DFT results

co-substituted layered hexagonal Al0.67Sc0.33N (no buckling allowed) with Zn at a cation fraction of 8.33% and O at an anion fraction of 8.33%, fully relaxed Al28Sc16Zn4N44O4 supercell, one special quasi-random structure / r2SCAN+rVV10 / mean atomic charge of Al from Bader analysis 2.51 e / mean atomic charge of Sc from Bader analysis 1.90 e / mean atomic charge of Zn from Bader analysis 1.14 e / mean atomic charge of N from Bader analysis -2.25 e / mean atomic charge of O from Bader analysis -1.49 e